First-principles data

RPBE at r2SCAN's lattice gives a complex of a F interstitial and a substitutional Au dopant in diamond cubic Si (Fd-3m) (charge -1, C1 but nearly Cs symmetry, local vibrational mode: the only one, mainly a stretch of Si-F) a vibrational wavenumber in the harmonic approximation using a cell with 64 sites and a single k point of 742 cm⁻¹.
PBEsol predicts that the band of the Si-H stretch of SiH3 bonded to O (3 modes per cell) at the reacting site after the step O-H* + SiH3(NiPr2) → O-SiH3* + HNiPr2 on low-cristobalite SiO2(101) (single-silanol coverage: 4.9 nm⁻²) (cell area 1.6 nm²) (remark: such values missed their lab check in r2SCAN+rVV10; the product may have lower forms) has an intensity-weighted band center in the harmonic approximation of 2135 cm⁻¹.
PBEsol predicts that the band of the antisymmetric N-H stretch of NH2 bonded to Hf and Si (mixed with the N-H stretch of weakly hydrogen-bonded NH bonded to two Si; one mode per cell) at the reacting site after the step N-H* + Hf(NMe2)4 → N-Hf(NMe2)3* + HNMe2 on (0001) surface of β-Si3N4 bearing 6.0 NH2 and 6.0 NH per square nanometer (cell area 1.5 nm²) (remark: such values missed their lab check in r2SCAN+rVV10; the product may have lower forms) has a harmonic vibrational frequency of 3433 cm⁻¹.